ferroelectric LiNbO3 (R3c), F on O's site, in the growth that favours it most, with chemical potentials relative to the elements of -4.34 eV for F and -3.56 eV for O | r2SCAN with HSE06 band edges (remark: not checked against measurements) | formation energy at the VBM for charge state +1: -3.57 eV | formation energy ΔE_f with the Fermi level at the center of the bandgap: -1.05 eV
ferroelectric orthorhombic HfO2, H(i)–O(i), q = 0, S = 1/2, approximately C1 symmetry | PBEsol on HSE06 geometries (remark: this charge is never the stable one; the electron may be partly the host's own) | total spin population on the H atoms: 0.00 electrons | total spin population on the Hf atoms: -0.01 electrons | total spin population on the O atoms: 1.01 electrons
graphene-supported Fe_2 cluster, most stable 3D or vertical isomer | r2SCAN+rVV10 | shortest intracluster Fe–Fe distance: 2.11 Å | minimum distance to surface C atoms: 2.27 Å | total Bader charge of the cluster: 0.37 e | net Hirshfeld spin moment of the cluster: 6.2 μB | adhesion energy from a single-point free-cluster reference at the supported geometry (positive if bound): 1.11 eV
In-doped Ge (Fd-3m, 3.4×10²⁰ cm⁻³, 0.781 at.% substitutional In), neutral dopants on a regular lattice, r2SCAN cell of the dopant-free crystal, SOC off, L valley used for the CBM | TASK on r2SCAN geometries (remark: not checked against measurements) | ΔE_C on doping, lowest sublevel of the split edge: 0.016 eV | lowest-sublevel spectral weight of the split conduction band minimum (CBM): 74 % | doping-induced energy shift of the second level from the bottom of the split CB edge manifold: 0.085 eV | spectral weight of the first excited sublevel of the split conduction band minimum (CBM): 20 %
the reaction CH3C* + O* → CH2C* + OH* on W(110) | optB88-vdW//rev-vdW-DF2 (remark: not checked against measurements) | ΔE of reaction with adsorbates at infinite separation: 1.29 eV
polar orthorhombic ZrO2 whose cation sites are 12.5% Y and 6.25% Ti, with 3.12% of the O sites vacant to compensate, zero external stress, single Zr26Y4Ti2O62 SQS cell, concerted ferroelectric switching by O migration across the cation layers via Pbcm | r2SCAN+rVV10 (remark: not checked against measurements; the polar phase is strongly distorted) | ferroelectric switching energy barrier: 134.6 meV per formula unit | energy of the switched state relative to the initial state, with the dopant sites unchanged: 39.3 meV per formula unit | ½ΔP on switching, c-axis component: 70.5 μC cm⁻²
cubic rocksalt (B1) GaN with zinc and tantalum substituting 33.3% and 16.7% of the cations, respectively, 0 GPa, Ga24Zn16Ta8N48 quasirandom supercell, single configuration | HSE06 on r2SCAN+rVV10 geometries (remark: this method missed its lab check) | calculated band gap (counting any defect levels): 2.40 eV
N vacancy near the h-BN/monolayer WSe2 interface, 1.9 Å into the h-BN from interface 1, total charge +2, reaction: H in the N vacancy → the vacancy + H on a nearby anion | r2SCAN+rVV10 + harmonic transition-state theory (remark: one path at one site in one model; only H's modes are counted; no tunnelling; not checked against measurements) | forward H/D kinetic isotope effect at 125 °C: 1.6 | forward H/D kinetic isotope effect at 400 °C: 1.5 | k_r,H/k_r,D at 125 °C: 4.6 | k_r,H/k_r,D at 400 °C: 2.5
otherwise passivated Si(001)-(2×1):Cl surface, reaction SiH2Br2(g) → SiH2Br* + Br* (dissociative adsorption) at the two atoms of one dimer (bare Si and bare Si), simulation cell of area 2.36 nm² | HSE06-D3(BJ)//r2SCAN+rVV10 with a ωB97M-V cluster correction (remark: not checked against measurements) | energy change on reactant adsorption (adsorbed minus separated): -0.92 eV | ΔE from reactants at infinite separation to product: -2.51 eV
a-Si3N4 with an areal density of 4.3 per nm² for NH2 and 4.3 per nm² for NH, WCl5 adsorbed on a full inhibitor layer of acetic acid (bound by AcOH + NH2* → C2H3O2* + NH3; 4.3 per nm²), supercell area of 1.16 nm² | optB88-vdW//r2SCAN+rVV10 (remark: not checked against measurements; one patch of a glass that a learned potential made; the slab has a lower form) | adsorption energy of the intact molecule, negative when bound: -1.06 eV
Rh(111) with adsorbed CNC(CH2)NC | r2SCAN+rVV10//rev-vdW-DF2 (remark: the same calculation in rev-vdW-DF2 missed its lab check; the slab's lower magnetic state isn't used) | formation energy referenced to gas-phase CH4, NH3 and H2: 6.67 eV
low-density amorphous InGaZnO4 (5.24 g/cm³), O atom (bonded to 1 In, 1 Ga and 2 Zn at 1.91 to 2.17 Å), quenched structure 6, no defects | DFT (r2SCAN) (remark: such values missed their lab check; a learned potential made the glass; the sign means little, as η is near 1) | ¹⁷O quadrupolar coupling constant C_Q: 2.82 MHz | EFG asymmetry parameter η: 0.96
the reaction cyclo[CCHCHCHCH]* → cyclo[CCHCCHCH]* + H* on N-terminated ε-TaN(10-11) | optB88-vdW//rev-vdW-DF2 (remark: not checked against measurements) | ΔE of reaction with adsorbates at infinite separation: 0.24 eV
amorphous Ga-Zn oxide (Ga:Zn = 1:5), O atom (bonded to 4 Zn; 3.18 Å from the defect) at an O vacancy (charge 0; the missing O was bonded to 1 Ga and 2 Zn; nearest metals Ga at 1.6 Å, Zn at 1.7 Å, Zn at 2.4 Å, Zn at 2.8 Å and Zn at 2.8 Å) | DFT (r2SCAN) (remark: not checked against measurements; a learned potential made the glass; with the core hole its sign may differ) | ΔE_B(O 1s, initial state) with respect to the pristine-film O average: -0.34 eV | initial-state contribution to the O 1s binding energy shift, referenced to the same atom with no defect present: -0.09 eV
TiF4 adsorbate on a clean TiO2(101) substrate (anatase phase), associative (non-dissociative) adsorption at 0.86 nm⁻² | RPBE-D3//r2SCAN+rVV10 (remark: not checked against measurements) | E_ads (negative for stable adsorption): -0.79 eV
ZnI + H⁺ dissociation channel of isolated ZnHI⁺ | ωB97M-V//ωB97X-D3(BJ) (remark: not checked against measurements) | dissociation energy (T = 0 K): 7.23 eV